Within r2SCAN+rVV10, Ba2V2O7 (C2/m) is found to have a volume of 17.9 Å³ per atom. An In atom occupying a Ge lattice site (site 1 of 2) in ordered Sn0.0625Ge0.125Si0.8125 (P-42m) (1 in 4) was studied in LDA (remark: doubtful), where its net spin moment of the cell equals 0.078 μB and its largest spin moment on one atom equals 0.005 μB. Within PBEsol, ScIn2AlN4 (Pm) is found to have a mean distance from In to its 4 nearest neighbours of 2.149 Å. Within AK13, CdHgZn6Te8 (Cm) is found to have a calculated widest gap near the Fermi level of 1.534 eV and a calculated gap between filled and empty levels of 1.534 eV.